DFT results

r²SCAN predicts that a Hf substitutional on Y (site 2 of 2) in ordered YTa0.5Nb0.5O4 (C2, #5) (1/4 substitution) has a net magnetic moment of the simulation cell (spin only) of 1 μB and a maximum local spin moment of 0.392 μB. PBE gives a neutral missing Si atom (site 1 of 2) in GeSi2N4 (P21/m, #11) (28-atom supercell) a net magnetic moment of the simulation cell (spin only) of 4 μB. r2SCAN+rVV10 predicts that a neutral missing Al atom (site 2 of 2) in ordered In0.5Al0.5As (Ima2, #46) (32-atom supercell) (remark: doubtful: the moment doesn't fit the electron count, so bands are partly filled on this k-mesh) has a net magnetic moment of the simulation cell (spin only) of 0.657 μB and a maximum local spin moment of 0.060 μB. r2SCAN+rVV10 predicts that a neutral native N interstitial in Ge3N4 (P31c, #159) (28-atom supercell) has a net magnetic moment of the simulation cell (spin only) of 1 μB and a maximum local spin moment of 0.358 μB.